First-principles data

clean Pt(111) single-crystal surface, ordered monolayer of the alkyne C20H38 (R-C≡CH → RCC* + ½ H2, R = octadecyl), 5 molecules/nm², 1 per cell by BEEF-vdW on rev-vdW-DF2 geometries (remark: not checked against measurements) => monolayer formation energy per molecule from the uncoated substrate and the vapor (negative values favorable) -1.57 eV, work function of the bare surface 5.92 eV
initially bare cubic TaN(100), then modified (N replaced by 3 Cl: 5.2 per nm²), recoil ejection of Cl from the surface, kick along the outward normal to the Cl atom, which has 4 Cl-Ta bonds to the surface and is outermost, 0.77 nm² cell at 0 K by r2SCAN+rVV10 on r2SCAN geometries (remark: not checked against measurements) => energy to remove a neutral Cl atom to infinity without relaxation 4.95 eV
non-crystalline Ga-Zn oxide of metal composition Ga:Zn = 1:2, Zn atom (bonded to 4 O at 1.89 to 2.12 Å), defect-free, melt-quenched sample 7 by r2SCAN with semicore states (remark: such values missed their lab check; a learned potential made the glass) => nuclear quadrupole coupling constant C_Q of ⁶⁷Zn 20.6 MHz
NbSi<sub>2</sub> in P6<sub>2</sub>22, vacancy-mediated Be diffusion, at a Si lattice site with a paired Si vacancy, rich limits bounded by the pure elements or by spontaneously forming vacancies, no competing compounds included by DFT-r2SCAN (remark: this method missed its lab check; diffusion in real samples may be far faster) => Nb-rich activation energy for diffusion via equilibrium vacancies 2.58 eV, Si-rich activation energy for diffusion via equilibrium vacancies 3.38 eV
F_O defect in a-In-Ga-O (In/Ga = 1/2), parent site O, CN = 3: Ga (1.78 Å), In (2.05 Å), In (2.12 Å) by DD-PBE0 (remark: a learned potential made the glass; not checked against measurements; one site in one model) => Fermi level, counted upwards from the conduction band minimum, at which the ion takes two electrons and parts into a neutral O vacancy and a distant ion (charge +1) -0.18 eV
non-crystalline In–Ga–Zn oxide with [In]:[Ga]:[Zn] = 1:1:4, Zn atom (bonded to 4 O; 3.01 Å from the defect) at interstitial H (charge -1; as H on metal; nearest metals Zn at 1.6 Å, Zn at 1.7 Å, In at 2.9 Å, In at 2.9 Å and Zn at 3.0 Å) by LAK on r2SCAN geometries (remark: such values missed their lab check; a learned potential made the glass; usually not the lowest form at this charge) => nuclear quadrupole coupling constant C_Q of ⁶⁷Zn 15.6 MHz
a Ge dangling bond (backed by two Si and one Ge) with added F near the interface of SiO2 on relaxed Si0.5Ge0.5(001), 0.9 Å into the Si0.5Ge0.5 from interface 1 by TASK (remark: one site in one model; shallow levels aren't counted; a lower structure may be missing) => stable charge state q for E<sub>F</sub> anywhere in the Si<sub>0.5</sub>Ge<sub>0.5</sub> band gap 0.00 e
OH-terminated m-ZrO<sub>2</sub>(-111) (4.5 bridging OH nm⁻²), surface Zr atom (bonded to 6 O, and to N of the adsorbate; 1.5 Å below the adsorbate-free surface's top heavy atom) beside intact adsorbed NMe3, adsorption density 0.75 nm⁻² by r2SCAN ΔSCF on r2SCAN+rVV10 geometries (remark: its lab check passed, but had no case like this; less sure for a transition metal in a compound) => ΔBE(Zr 3d5/2) vs. the substrate peak -0.20 eV, Zr 3d5/2 initial-state shift vs. the substrate line -0.26 eV, relaxation contribution to the Zr 3d5/2 chemical shift with respect to the substrate peak 0.06 eV
bare CoSi2(111), ending in a Si-Co-Si trilayer, ordered monolayer of the phosphonic acid C8H19O3P (R-PO(OH)2 → RPO3H* + ½ H2, R = octyl), 3.28 molecules/nm², 2 per cell by rev-vdW-DF2 (remark: this kind of calculation missed its lab check; such changes were mostly too negative; includes a rearrangement of the surface) => work function change upon coating -2.32 eV
gas-phase protolysis Nb((CH3)3CN)(N(CH3)2)3 + N2H4 → Nb((CH3)3CN)(N(CH3)2)2(NH2NH) + HN(CH3)2 by ωB97M-V//ωB97X-D3(BJ) (remark: this method missed its lab check on activation energies) => 298 K activation enthalpy for the singlet channel measured from the separated-reactant asymptote 8.1 kJ mol⁻¹
cluster of 5 Re atoms on a single layer of 1T-HfS<sub>2</sub>, putative global minimum, unreacted with the surface by rev-vdW-DF2 (remark: the same calculation in r2SCAN+rVV10 missed its lab check; a much lower form may have been missed; a larger cell may hold a lower, longer shape; rests on an intact structure that is metastable against reacting with the surface; the flat form isn't level) => per-atom dissociation energy of the supported cluster into isolated adatoms 0.79 eV, energy required to detach a single atom from the cluster onto the bare surface as an isolated adatom 1.17 eV, E<sub>f</sub>/atom, referenced to the bulk metal 3.01 eV, per-atom atomization energy of the supported cluster, to free atoms and the bare surface 5.07 eV
otherwise uncovered germanium (001) surface with 2×1 periodicity, reaction C3H7* → H* + C3H6(g) (β-hydride elimination; the group's β H atom goes to a surface Ge atom that is two bonds from its site) at the two atoms of one dimer (Ge-C3H7 and Ge-H), surface supercell of 2.56 nm² by transition-state theory on r2SCAN+rVV10 (remark: not checked against measurements; the products lie above the transition state) => decadic logarithm of the kinetic constant for passing over the barrier, k in s⁻¹, at 300 °C 0.2, decadic logarithm of the kinetic constant for passing over the barrier, k in s⁻¹, at 400 °C 2.1, decadic logarithm of the kinetic constant for passing over the barrier, k in s⁻¹, at 500 °C 3.5